Computed values

Within EAM (force field), Pt2Cu3 (space group R-3m) is found to have a bulk modulus K of 156 GPa.
ordered W$_{0.5}$Mo$_{0.5}$N (space group No. 156) was studied in GGA-PBEsol, where its bulk modulus K equals 301 GPa.
Within PET-OMat-S (machine-learned potential), ordered In$_{0.4}$Al$_{0.6}$P$_{0.8}$As$_{0.2}$ (space group No. 44) is found to have a bulk modulus K of 70 GPa.
Nb$_{4}$Si$_{3}$C (space group No. 221) was studied in PET-OMAD-S (machine-learned potential), where its bulk modulus K equals 178 GPa.
FeCoPd4 (space group Cm) was studied in SevenNet-0 (machine-learned potential), where its bulk modulus K equals 152 GPa.
Within PET-OMat-S (machine-learned potential), Fe$_{9}$Th$_{2}$Gd (space group No. 160) is found to have a bulk modulus K of 92 GPa.
marcasite-type RuP$_{2}$ was studied in GGA-PBEsol, where its bulk modulus K equals 208 GPa.
Within SevenNet-l3i5 (machine-learned potential), LaTaN2F2 (space group Cmc21) is found to have a bulk modulus K of 75 GPa.
Te$_{2}$TiO$_{6}$ (space group No. 14) was studied in SevenNet-0 (machine-learned potential), where its bulk modulus K equals 19 GPa.
B$_{4}$Sb$_{3}$As (space group No. 215) was studied in AM05, where its bulk modulus K equals 112 GPa.
Within EAM (force field), Al is found to have a bulk modulus K of 75 GPa. Experimentally, Al (Fm-3m) has a bulk modulus of 70 GPa (approximate).
Within GGA-PBEsol, zinc-blende GaSb (space group F-43m) is found to have a bulk modulus K of 51 GPa. Measurements on GaSb (F-43m) find a bulk modulus of 56 GPa (zincblende).
AlScO$_{3}$ (space group No. 161) was studied in MACE-MPA-0+D3(BJ) (machine-learned potential), where its bulk modulus K equals 183 GPa. As measured, AlScO3 (GdFeO3-type perovskite, Pnma) has a bulk modulus of 218 GPa (isothermal, from high-pressure compression).
Within GFN1-xTB (tight binding), Ga$_{2}$AlIn$_{3}$N$_{6}$ (space group No. 157) is found to have a bulk modulus K of 85 GPa.
Na5LiCl4Br2 (space group C2) was studied in PET-MAD-S 1.6 (machine-learned potential), where its bulk modulus K equals 26 GPa.
Within PET-OMat-S (machine-learned potential), SnSi5C6 (space group P3m1) is found to have a bulk modulus K of 184 GPa.
Within GGA-PBEsol, TiTaNbC3 (space group P3m1) is found to have a bulk modulus K of 309 GPa.
Within SevenNet-l3i5 (machine-learned potential), ordered Sc$_{0.5}$Ga$_{0.25}$Al$_{0.25}$N (space group No. 8) is found to have a bulk modulus K of 202 GPa.
Within GFN1-xTB (tight binding), ordered Si$_{0.5}$Ge$_{0.5}$C (space group No. 115) is found to have a bulk modulus K of 184 GPa.
TlLi$_{3}$Te$_{3}$ (space group No. 221) was studied in r2SCAN meta-GGA, where its bulk modulus K equals 29 GPa.
ordered Hf$_{0.5}$Ti$_{0.5}$Ge (space group No. 38) was studied in PET-OMat-S (machine-learned potential), where its bulk modulus K equals 116 GPa.
Within GGA-PBE, RbCsGeF$_{6}$ (space group No. 216) is found to have a bulk modulus K of 15 GPa.
Within GGA-PBEsol, SnZnIrRu (space group No. 99) is found to have a bulk modulus K of 213 GPa.
Within GGA-PBEsol, Hf2ZrSnO8 (space group Pmmm) is found to have a bulk modulus K of 214 GPa.
AlAuC$_{2}$N$_{4}$ (space group No. 12) was studied in PET-OMat-S (machine-learned potential), where its bulk modulus K equals 88 GPa.
Within rigid-ion Morse (force field), Mg3ZnO4 (space group P-43m) is found to have a bulk modulus K of 128 GPa.
Within MACE-MPA-0 (machine-learned potential), Ga$_{7}$AsSb$_{6}$ (space group No. 160) is found to have a bulk modulus K of 50 GPa.
Within PET-OMat-S (machine-learned potential), Sc$_{3}$In$_{3}$Ga$_{2}$BAl$_{3}$N$_{12}$ (space group No. 143) is found to have a bulk modulus K of 153 GPa.
Within AM05+U, cubic SrTiO3 (space group Pm-3m) is found to have a bulk modulus K of 177 GPa. Experiment gives SrTiO3 (Pm-3m) a bulk modulus of 179 GPa.
ordered AgGaS$_{1.5}$Te$_{0.25}$Se$_{0.25}$ (space group No. 1) was studied in PET-OMat-S (machine-learned potential), where its bulk modulus K equals 54 GPa.
rock-salt ZrN (space group Fm-3m) was studied in r2SCAN meta-GGA, where its bulk modulus K equals 264 GPa. When it is measured, the bulk modulus is 249 GPa (cubic rocksalt).
W2MoS5Se (space group Cm) was studied in PET-OMat-S+D3(BJ) (machine-learned potential), where its bulk modulus K equals 56 GPa.